First-principles data

hexagonal GaN, Ru replacing Ga ($\mathrm{Ru_{Ga}}$), defect charge +1, concentration 1e20 cm⁻³, carrier-phonon scattering not included by r2SCAN + T-matrix and Boltzmann transport (remark: this method missed its lab check on dopants that give free carriers) → average defect scattering rate of 1 THz phonons from mass contrast alone 0.0095 ns⁻¹, average defect scattering rate of 1.5 THz phonons from mass contrast alone 0.053 ns⁻¹, average defect scattering rate of 2 THz phonons from mass contrast alone 0.19 ns⁻¹, average defect scattering rate of 3 THz phonons from mass contrast alone 1.5 ns⁻¹, average defect scattering rate of 4 THz phonons from mass contrast alone 13 ns⁻¹, average defect scattering rate of 6 THz phonons from mass contrast alone 13 ns⁻¹
4H-SiC (P63mc), Mn on Si's site, 4H polytype, quasi-cubic (k) Si site, charge -2, 5 unpaired electrons, no free-carrier scattering, 1e20 defects/cm³ by PBEsol (partly with r2SCAN force constants) + T-matrix and Boltzmann transport (remark: the same calculation in r2SCAN missed its lab check on dopants that give free carriers; leaves out scattering by the defect's spin or reorientation) → average defect scattering rate of 2 THz phonons from mass contrast alone 0.082 ns⁻¹, average defect scattering rate of 3 THz phonons from mass contrast alone 0.48 ns⁻¹, average defect scattering rate of 4 THz phonons from mass contrast alone 1.9 ns⁻¹, average defect scattering rate of 6 THz phonons from mass contrast alone 25 ns⁻¹, average defect scattering rate of 8 THz phonons from mass contrast alone 83 ns⁻¹, average defect scattering rate of 12 THz phonons from mass contrast alone 39 ns⁻¹
rutile SnO2 (P42/mnm), In on Sn's site, charge -1, no free-carrier scattering, 1e20 defects/cm³ by HSE06 (partly with r2SCAN force constants) + T-matrix and Boltzmann transport (remark: the same calculation in r2SCAN missed its lab check on dopants that give free carriers) → average defect scattering rate of 1.5 THz phonons from mass contrast alone 0.00092 ns⁻¹, average defect scattering rate of 2 THz phonons from mass contrast alone 0.0035 ns⁻¹, average defect scattering rate of 3 THz phonons from mass contrast alone 0.031 ns⁻¹, average defect scattering rate of 4 THz phonons from mass contrast alone 0.17 ns⁻¹, average defect scattering rate of 6 THz phonons from mass contrast alone 0.18 ns⁻¹, average defect scattering rate of 8 THz phonons from mass contrast alone 0.098 ns⁻¹
ZnInGaO$_{4}$ (#160), Fe replacing Zn ($\mathrm{Fe_{Zn}}$), ordered configuration, +2 charge state, 4 unpaired spins, carrier scattering excluded, defect density 1e20 cm⁻³ by HSE06 (partly with r2SCAN force constants) + T-matrix and Boltzmann transport (remark: the same calculation in r2SCAN missed its lab check on dopants that give free carriers; leaves out scattering by the defect's spin or reorientation; the real, disordered material conducts heat much less well) → average defect scattering rate of 0.5 THz phonons from mass contrast alone 0.00010 ns⁻¹, average defect scattering rate of 1 THz phonons from mass contrast alone 0.0017 ns⁻¹, average defect scattering rate of 1.5 THz phonons from mass contrast alone 0.0094 ns⁻¹, average defect scattering rate of 2 THz phonons from mass contrast alone 0.037 ns⁻¹, average defect scattering rate of 3 THz phonons from mass contrast alone 0.49 ns⁻¹, average defect scattering rate of 4 THz phonons from mass contrast alone 2.2 ns⁻¹